Calculated properties

r²SCAN+rVV10 predicts that rhombohedral K$_4$La$_3$NpS$_8$ (R$\bar{3}$m) has a net magnetization of 0.2 μB per atom.
HSE gives tetragonal Ba$_8$As$_5$Br (I$\bar{4}$) a calculated minimum direct band gap of 1.66 eV and a calculated E$_g$ (with SOC) of 1.59 eV.
r²SCAN predicts that rhombohedral BaSr$_2$V$_2$O$_8$ (R$\bar{3}$m) has a hole effective mass in the ab plane of 5.5 m_e and a hole eff. mass (c direction) of 2.5 m_e.
r²SCAN+rVV10 predicts that C7H16N2O4S (P-1) has a number of electrons in occupied 2p states per C atom of 2.8, a barycentre of the filled part of the C 2p band referenced to the valence band edge E$_v$ of -5.97 eV, a number of electrons in occupied 1s states per H atom of 0.6, a barycentre of the filled part of the H 1s band referenced to the valence band edge E$_v$ of -5.98 eV, a number of electrons in occupied 2p states per O atom of 4.8 and a barycentre of the filled part of the O 2p band referenced to the valence band edge E$_v$ of -3.84 eV.
r²SCAN predicts that K3Cu2PdF9 (P4/mmm) has a hole effective mass in the ab plane of 1.0 m_e.
r²SCAN predicts that monoclinic Ba$_2$Rh$_2$Ga$_3$ (C2/m) has a DOS at the Fermi level of 0.47 per eV per atom.
r²SCAN gives orthorhombic YIrGa$_2$ (Cmcm) a bare conduction-electron plasma energy E$_p$ of 4.69 eV, a smallest principal Drude plasma energy ħω_p of 4.15 eV, a lowest plasmon energy of 14.83 eV, a solar absorptance of an opaque sample of 44 %, a light transmittance τ$_v$ of a 10 nm layer of 28 % and a spectral width of the hyperbolic regime of 0.00 eV.
r²SCAN+U gives rhombohedral Bi$_2$MgFeO$_6$ (R3) a number of electrons in occupied 2p states per O atom of 5.1 and a barycentre of the filled part of the O 2p band referenced to the valence band edge E$_v$ of -2.86 eV.